DFT results

Calculations on Hf2ZrVO8 [Cmmm] (-3.6% biaxial strain in the (001) plane, other dimensions held) with GGA-PBEsol yield an electronic density of states near the Fermi level (within about 0.4 eV) of 0.304 states/eV per atom, a spin polarization ratio near the Fermi energy of 97.34 %, a largest local spin magnetic moment μ$_{spin}$ of 0.953 Bohr magnetons, a strain energy of 51.45 meV per atom and a mean in-plane stress (negative in compression) of -20.64 GPa.
Calculations on PdNi6Cu2Sn3 [P-3m1] (at 6 GPa) with r2SCAN meta-GGA yield an electronic density of states near the Fermi level (within about 0.4 eV) of 0.518 states/eV per atom.
With SCAN, we obtain for GaAl$_2$H$_9$ [P-3m1] (remark: doubtful) an electronic density of states near the Fermi level (within about 0.4 eV) of 0.025 states/eV per atom.
With r2SCAN meta-GGA, we obtain for TaNb$_5$N$_6$ [P-62m] ((0001) biaxial strain, ε$_∥$ = +1.6%, ε$_⊥$ = 0) an electronic density of states near the Fermi level (within about 0.4 eV) of 0.191 states/eV per atom.
With r2SCAN meta-GGA, we obtain for VSnSe$_4$ [P2/m] an electronic density of states near the Fermi level (within about 0.4 eV) of 0.508 states/eV per atom and a largest local spin magnetic moment μ$_{spin}$ of 1.502 Bohr magnetons.
Calculations on Si$_2$CGe [P3m1] (+3% [11-20]/[1-100] shear strain) with GGA-PBE yield an electronic density of states near the Fermi level (within about 0.4 eV) of 0.189 states/eV per atom, a strain energy of 1.790 meV per atom and a shear stress of 1.392 GPa.
Calculations on WReS$_4$ [P2$_1$/m] (external pressure of 3 GPa) with r2SCAN+D3(BJ) yield an electronic density of states near the Fermi level (within about 0.4 eV) of 0.305 states/eV per atom.
With GGA-PBE, we obtain for VW$_4$Si$_{10}$ [I4/mmm] an electronic density of states near the Fermi level (within about 0.4 eV) of 0.213 states/eV per atom.
Calculations on VCoSi [Pnma] (under biaxial strain of -3% in the (100) plane) with DFT-LDA yield an electronic density of states near the Fermi level (within about 0.4 eV) of 0.708 states/eV per atom.
Calculations on TaW$_2$SnSe$_3$S$_5$ [P3m1] (under biaxial strain of +2.4% in the (0001) plane) with rev-vdW-DF2 (remark: doubtful: the result may owe much to the strain of another method's geometry) yield an electronic density of states near the Fermi level (within about 0.4 eV) of 0.317 states/eV per atom.
Calculations on Sn$_3$As$_4$ [P6$_3$/m] with PW91 yield an electronic density of states near the Fermi level (within about 0.4 eV) of 0.302 states/eV per atom.
With GGA-PBEsol, we obtain for ThReB4 [Cmmm] (+2% biaxial strain in the (001) plane) an electronic density of states near the Fermi level (within about 0.4 eV) of 0.318 states/eV per atom, a strain energy of 13.80 meV per atom and a mean in-plane stress (negative in compression) of 9.670 GPa.